DFT results

Task: estimate the PBEsol result for CsTl4I5 [Immm] (remark: doubtful).
Answer: hole effective mass (harmonic mean over directions) 0.579 mₑ